{"compound": "IrPtCo₂Cu₂", "space_group": "P3m1", "system": "[0001] axis strained uniaxially by +1.5%", "method": "SevenNet-l3i5 (machine-learned potential)", "energy difference ΔE with respect to the unstrained lattice [meV per atom]": 2.306, "stress along the uniaxial loading direction (positive for tension) [GPa]": 3.846}
{"compound": "MnZrO3", "space_group": "R-3", "system": "+0.8% uniaxial strain along [1-100]", "method": "PET-OMat-S (machine-learned potential)", "energy difference ΔE with respect to the unstrained lattice [meV per atom]": 0.401, "stress along the uniaxial loading direction (positive for tension) [GPa]": 1.288}
{"compound": "GeSi₆C", "space_group": "Pm", "system": "[010] axis strained uniaxially by +1.6%", "method": "MACE-MPA-0 (machine-learned potential)", "energy difference ΔE with respect to the unstrained lattice [meV per atom]": 1.211, "stress along the uniaxial loading direction (positive for tension) [GPa]": 1.397}
{"compound": "Ge₃SiC", "space_group": "R3m", "system": "[0001] axis strained uniaxially by -2%", "method": "GFN1-xTB (tight binding)", "energy difference ΔE with respect to the unstrained lattice [meV per atom]": 3.654, "stress along the uniaxial loading direction (positive for tension) [GPa]": -3.028}
{"compound": "NaAlAsI", "space_group": "Fmmm", "system": "biaxial ε∥ = +0.5%, (010) plane", "method": "DFT-PBE", "energy difference ΔE with respect to the unstrained lattice [meV per atom]": 0.130, "mean in-plane stress (negative in compression) [GPa]": 0.258}
{"compound": "VCl₂", "space_group": "C2/m", "system": "biaxial ε∥ = -2%, (001) plane", "method": "PET-OMat-S+D3(BJ) (machine-learned potential)", "remark": "doubtful: it relaxed to a cell whose proportions differ from the given one's by over 8%", "energy difference ΔE with respect to the unstrained lattice [meV per atom]": 4.389, "mean in-plane stress (negative in compression) [GPa]": -1.861}
{"compound": "CdCl₂", "space_group": "R3̄m", "system": "biaxial ε∥ = +4.5%, (0001) plane", "method": "PBE+D4", "energy difference ΔE with respect to the unstrained lattice [meV per atom]": 18.97, "mean in-plane stress (negative in compression) [GPa]": 2.583}
{"compound": "Sn₄Ge₃C", "space_group": "P4̄3m", "system": "[111] axis strained uniaxially by -1.2%", "method": "GFN1-xTB (tight binding)", "remark": "doubtful: the cells may differ in a second way, such as a distortion that only some of them made, so their differences needn't come from the stated change", "energy difference ΔE with respect to the unstrained lattice [meV per atom]": -24.35, "stress along the uniaxial loading direction (positive for tension) [GPa]": -0.049}
{"compound": "HfTiO₄", "space_group": "P2₁", "system": "biaxial ε∥ = +0.8%, (001) plane", "method": "DFT-PBEsol", "energy difference ΔE with respect to the unstrained lattice [meV per atom]": 1.565, "mean in-plane stress (negative in compression) [GPa]": 3.230}
{"compound": "DyLaRu₆C₄", "space_group": "P6/mmm", "system": "biaxial ε∥ = +1.2%, (112̄0) plane", "method": "PET-OMat-S (machine-learned potential)", "energy difference ΔE with respect to the unstrained lattice [meV per atom]": 5.615, "mean in-plane stress (negative in compression) [GPa]": 5.687}
{"compound": "In2Al2BAs5", "space_group": "Cm", "system": "-3% biaxial strain in the (001) plane", "method": "DFT-PBEsol", "energy difference ΔE with respect to the unstrained lattice [meV per atom]": 15.58, "mean in-plane stress (negative in compression) [GPa]": -3.771}
{"compound": "In₃GaN₄", "space_group": "Pm", "system": "shear strain of +2.4% between the [010] and [100] directions", "method": "GFN1-xTB (tight binding)", "energy difference ΔE with respect to the unstrained lattice [meV per atom]": 0.783, "shearing stress (τ) [GPa]": 0.649}
{"compound": "LiGaMo₂O₈", "space_group": "P1̄", "system": "biaxial ε∥ = -1.2%, (010) plane", "method": "PET-MAD-S 1.6 (machine-learned potential)", "energy difference ΔE with respect to the unstrained lattice [meV per atom]": 1.182, "mean in-plane stress (negative in compression) [GPa]": -1.243}
{"compound": "ε-FeSi", "system": "under uniaxial strain of -4.5% in the [111] direction, other dimensions fixed", "method": "DFT-PBEsol", "energy difference ΔE with respect to the unstrained lattice [meV per atom]": 34.73, "stress along the uniaxial loading direction (positive for tension) [GPa]": -24.14}
{"compound": "Ba₂ZrTiO₆", "space_group": "P4/mmm", "system": "biaxial ε∥ = +2%, (110) plane", "method": "rigid-ion Morse (force field)", "energy difference ΔE with respect to the unstrained lattice [meV per atom]": 9.491, "mean in-plane stress (negative in compression) [GPa]": 5.298}
{"compound": "MgHf2O5", "space_group": "Cmcm", "system": "+0.75% uniaxial strain along [001]", "method": "DFT-PBEsol", "energy difference ΔE with respect to the unstrained lattice [meV per atom]": 0.428, "stress along the uniaxial loading direction (positive for tension) [GPa]": 1.621}